DFT results

According to GGA-PBEsol, CsTiBr3 (space group P63/mmc) (+1% biaxial strain in the (0001) plane) has a perpendicular strain ε⊥ along the (0001) normal of -0.452 %.